Computed values

[r²SCAN+rVV10] hexagonal Hf₂TaMn₃ (0001) (P6₃/mmc, hexagonal): surface energy = 2.63 J/m²
[r2SCAN] tetragonal Mn₁₁Pd₂₁ (111) (P4/mmm, tetragonal): adsorption energy of whole H2S in r2SCAN = -0.56 eV
[r2SCAN] Eu2CuH6 (I4/mmm): magnetic moment = 0.00 μB per atom
[r2SCAN] tetragonal DyPdIn₅ (001) (P4/mmm, tetragonal): surface energy = 0.87 J/m²
[r²SCAN+rVV10] cubic LiSc₂Os (Fm3̄m, cubic): volume = 17.1 Å³ per atom
[HSE06] rhombohedral Sc₁₆InGe₁₅O₅₆ (R3̄m, rhombohedral): computed band gap = 0.00 eV
[r2SCAN] cubic Sc₆In₂O (100) (Fm3̄m, cubic): adsorption energy of whole N2 in r2SCAN = -4.70 eV
[evGW0] BeTe (F-43m): computed band gap = 3.33 eV; vs measured: band gap = 2.8 eV (zinc blende, 300 K, indirect, optical reflection)
[HSE06] monoclinic Mg₂Cd₂Te₃S (C2, monoclinic): computed least direct gap = 2.32 eV, computed band gap with spin-orbit coupling = 2.12 eV
[r2SCAN] Ag8Hg3Ge4MoO16 (C2): volume = 15.0 Å³ per atom
[r2SCAN] monoclinic Sc₆SiS₅ (C2/m, monoclinic): computed band gap = 0.00 eV
[r2SCAN] tetragonal Ni₆InSi (P4/mmm, tetragonal): formation energy = -0.23 eV per atom
[r²SCAN+rVV10] Sn3SbSe6 (P21/m): volume = 27.3 Å³ per atom
[r2SCAN] orthorhombic Sr₂Al₆O₁₁ (031) (Pnnm, orthorhombic) (remark: may be polar): surface energy = 1.86 J/m²
[r²SCAN, against HSE06's band edges] Cu2CdGeSe2S2 (C2), V on Ge's site: defect's donor level, below the conduction-band bottom = 0.82 eV, defect's acceptor level, above the valence-band top = 0.92 eV, defect's deepest level, from the nearer band edge = 0.38 eV
[r2SCAN] orthorhombic Ta₁₀Si₆N (Pmma, orthorhombic), non-spin-polarized: formation energy = -0.66 eV per atom
[r2SCAN] orthorhombic Cu₃NbSe₂S₂ (001) (Cmm2, orthorhombic): surface energy = 0.48 J/m²
[r²SCAN+rVV10] cubic V₃Ga₂N (111) (P4₁32, cubic): surface energy = 2.28 J/m²
[r2SCAN] cubic Fe₃Ni₁₂Ge (Im3̄m, cubic): largest atomic moment = 3.20 μB, magnetisation = 1.14 T, size of the spin polarisation at Fermi level = 52 %, lead of parallel spins over the best other order = 55 meV per magnetic atom
[r2SCAN] tetragonal Mn₂Fe₅Al (P4/mmm, tetragonal): density = 7.09 g/cm³, energy above competing phases = 77 meV/atom, cohesive energy = 4.20 eV/atom, states at Fermi level = 0.45 per eV per atom
[HSE06] tetragonal AgCuHgGeS₄ (I4̄, tetragonal): computed least direct gap = 1.32 eV
[r2SCAN] hexagonal Ti₃SiC₂ (P6₃/mmc, hexagonal): magnetic moment = 0.00 μB per atom
[the study of doping limits (r²SCAN, against HSE06's band edges)] chalcopyrite LiGaTe₂: n-type doping limit below the conduction-band bottom = 0.85 eV, p-type doping limit above the valence-band top = 0.18 eV
[the study of adsorption in HSE06 (starting from r²SCAN's structures)] tetragonal LiCuAl₂Te₄ (100) (I4̄, tetragonal): adsorption energy of H by HSE06 = 0.38 eV